| Formula | Symmetry | Theory | Result |
|---|---|---|---|
| rhombohedral magnesium lanthanum niobium oxide Mg2LaNbO6 | R3 | MACE-MPA-0 (machine-learned potential) | formation energy per atom -3.01 eV atom⁻¹ |
| tetragonal lithium copper gallium selenide LiCuGa2Se4 | I-4 | r2SCAN+D4 | hole conductivity effective mass (directional harmonic mean) 0.467 m_e |
| tetragonal beryllium silver gallium selenide Be2AgGaSe4 | I-42m | v2-sregTM | calculated E_gap 2.00 eV |
| tetragonal intermetallic BaCa2Mg | P4/mmm | r2SCAN-L | calculated E_gap 0.00 eV |